Computed values

We ran DFT (PBEsol) on lanthanum iron scandium oxide (LaFeSc2O6) in I-42m (remark: not the ground state) and found that its mean atomic volume is 12 Å^3/atom.